Computed values

| Compound | Case | Theory | Remark | Result |
|---|---|---|---|---|
| clean Ru(0001) surface | one impact of a neutral 75 eV Ar atom, perpendicular incidence, nominal impact point 0.1 Å from the midpoint of the top layer's widest interatomic gap, incidence axis 1.46 and 1.58 Å from Ru atoms in that layer, Ts = 0 K, depth zero at the host's topmost atom and increasing into the bulk | r²SCAN molecular dynamics | one trajectory, not a mean | kinetic energy of the projectile at t = 22.5 fs 39.83 eV; kinetic energy of the projectile at t = 27.3 fs 28.73 eV; kinetic energy of the projectile at t = 30.5 fs 2.81 eV; kinetic energy of the projectile at t = 40 fs 7.14 eV; kinetic energy of the projectile at t = 62.2 fs 8.02 eV; kinetic energy of the projectile at t = 92.5 fs 8.86 eV |
| SiF(OCH3)3 + HF → SiF2(OCH3)2 + CH3OH protolysis transition state in the gas phase | S = 0 pathway | ωB97X-D3(BJ) | - | length of the developing hydrogen–oxygen bond 1.11 Å; Mayer bond order of the incipient H···O bond 0.59 |
| a-In–Ga–Zn–O with cation ratio In:Ga:Zn = 1:3:6 | Zn atom (bonded to 4 O; to 5 O without the defect; 3.08 Å from the defect) at an O vacancy holding one H (charge -1; as H on metal; the missing O was bonded to 1 Ga and 3 Zn; nearest metals Zn at 1.7 Å, Ga at 1.8 Å, Zn at 2.1 Å, Zn at 2.1 Å and Ga at 3.4 Å) | DFT-r2SCAN | not checked against measurements; a learned potential made the glass; it may ionize in a larger cell; metals trap two of the electrons, and in HSE06 such forms are almost never as stable as charge +1; without the cell's charged background, about 0.2 eV higher per unit of positive charge; with the core hole its sign may differ | initial-state Zn 1s core-level binding energy shift relative to the Zn average in the defect-free film -0.18 eV; initial-state contribution to the Zn 1s binding energy shift, referenced to the same atom with no defect present -0.03 eV |
| CH2 adsorbed on the CH3-precovered Si-terminated CoSi2(111) surface (5.4 CH3/nm²) | in-plane cell area 1.12 nm² | rev-vdW-DF2 | this method missed its lab check on clean surfaces; the surface itself rearranges | formation energy ΔEf with respect to gaseous CH4 and H2 0.82 eV; change in E_ads with respect to the pristine surface (positive = less strongly bound) 0.03 eV |
| Co(CH2CCH2)(CO)2* fragmentation step giving Co(CH2CCH2)(CO)* + CO* on an Co(0001) slab | - | rev-vdW-DF2 | the saddle has no imaginary mode on a rigid slab; an earlier saddle may be higher | Co-O bond length in the transition state (breaking bond) 2.44 Å; net Bader charge of the adsorbate at the transition state -1.24 e; change in forward activation energy on including zero-point energy -0.01 eV |
| SiO2(101) (α-cristobalite, 4.9 single silanols/nm²) | band of the symmetric C-H stretch of CH3 bonded to Si (3 modes per cell) at the reacting site before the step O-SiMe3* + SiH2(NEt2)2 → O-SiH2(NEt2)* + SiMe3(NEt2) (earlier: SiMe3(NMe2) binds at O-H and loses NMe2 as HNMe2), in-plane cell area of 1.6 nm² | DFT-PBEsol | not checked against measurements; rough, from few k-points | IIR per cell (in-plane, x + y) 6.8 km/mol |
| a-In–Ga–Zn–O with cation ratio In:Ga:Zn = 2:3:1 | O atom (bonded to 1 In and 2 Ga; 4.00 Å from the defect) at interstitial H (charge +1; as a hydroxyl; nearest metals Ga at 2.4 Å, Ga at 2.5 Å, Ga at 3.2 Å, Ga at 3.2 Å and In at 3.5 Å) | HSE06 on r²SCAN geometries | such values missed their lab check; a learned potential made the glass; includes a lasting rearrangement of the glass | C_Q (e²qQ/h) of ¹⁷O 3.42 MHz |
| gas-phase ligand exchange MoO2(acac)2 + SiH(CH3)3 → MoH(O)2(acac) + Si(CH3)3(OC(CH3)(CHC(CH3)(O))) | acac: acetylacetonate | ωB97X-D3(BJ) | - | S(TS) − S(separated reactants) at 298 K and 1 bar on the singlet spin surface -184.0 J/(mol K); ZPVE term in the enthalpy barrier for the singlet channel with respect to infinitely separated reactants 2.7 kJ mol⁻¹ |
| reaction SiHCl3* → SiHCl2* + Cl* on Ni/Si-terminated NiSi(111) with 1.9 dmap (1-dimethylamino-2-propoxide) per nm² preadsorbed | 1.54 nm² cell, dmap: 1-dimethylamino-2-propoxide | harmonic transition-state theory on optB88-vdW//rev-vdW-DF2 | the same calculation in rev-vdW-DF2 missed its lab check on clean surfaces' barriers; the layer has a lower arrangement that the search missed; the saddle is mainly another motion than the bond's breaking | log10 of the forward rate constant in s⁻¹ at 200 °C 7.7; log10 of the forward rate constant in s⁻¹ at 300 °C 8.3; log10 of the forward rate constant in s⁻¹ at 400 °C 8.8; log10 of the backward rate constant in site⁻¹ s⁻¹ at 300 °C and unit coverages -5.7 |
| a-In–Ga–Zn–O with cation ratio In:Ga:Zn = 1:4:1 | O atom (bonded to 1 In and 2 Ga at 1.87 to 2.15 Å), quenched sample no. 5, free of defects | HSE06 on r²SCAN geometries | such values missed their lab check; a learned potential made the glass | C_Q (e²qQ/h) of ¹⁷O 3.36 MHz |
| AlI3(ads) on (Al,Ir)-terminated IrAl(110) with PF3(ads) already present at 2.9 nm⁻² | in-plane cell area 1.02 nm² | rev-vdW-DF2 | this method missed its lab check on clean surfaces; an adsorbed state may be short-lived | adsorption energy E_ads (negative = bound) -2.73 eV |
| β-trisilicon tetranitride | substitutional technetium on the silicon site, charge +1, spin 1, about Cs symmetry, nucleus: Si with 4 N at 1.72 to 1.76 Å, 3.23 Å from the atom with the most spin, mean of 2 alike | PBEsol on HSE06 geometries | the isotropic part lacks core polarization | isotropic ²⁹Si hyperfine parameter A_iso -13.0 MHz; ²⁹Si anisotropic hyperfine parameter b (with A∥ = a + 2b) -1.23 MHz |
| bulk diffusion of Y in Rh | - | RPBE | the same calculation in r2SCAN missed its lab check | activation energy for migration of the Y–vacancy pair on Rh sites 1.66 eV |
| (10-10)-oriented GaN functionalized with a single NH2 at every surface Ga site and a single H at every surface N site | reaction N-H* + Ti(NMe2)4 → N-Ti(NMe2)3* + HNMe2 (first ligand exchange), in-plane supercell area of 0.99 nm² | r²SCAN+rVV10 | - | highest occupied level of the slab relative to the vacuum level after the reaction and removal of any gaseous product -4.51 eV; slab ε_LUMO referenced to the vacuum level (after the step, any evolved gas removed) -2.32 eV; Δμz per cell (z outward, surface after the step minus surface before, any gaseous product removed) 0.11 e Å |
| indium gallium oxide (amorphous, 3 In per 1 Ga) | O atom (bonded to 4 In at 2.15 to 2.28 Å), quenched sample no. 6, free of defects | HSE06 on r²SCAN geometries | such values missed their lab check; a learned potential made the glass | C_Q (e²qQ/h) of ¹⁷O 3.22 MHz |
| a-In–Ga–Zn–O with cation ratio In:Ga:Zn = 1:1:2 | O vacancy holding one H (charge 0; as H on metal; the missing O was bonded to 2 In and 2 Zn; nearest metals In at 2.0 Å, Zn at 2.1 Å, In at 2.2 Å, Zn at 2.2 Å and Zn at 3.5 Å) | LAK on r²SCAN geometries | not checked against measurements; a learned potential made the glass; this form is never the stable one in HSE06 | standard deviation of the full EPR spectrum due to In, Ga and H hyperfine splittings 628.6 mT; residual In, Ga and H hyperfine-induced ESR width without the dominant nucleus (SD of the full spectrum about its centre) 25.0 mT; PR_spin (fraction of cell, ≈160 atoms) 0.031 |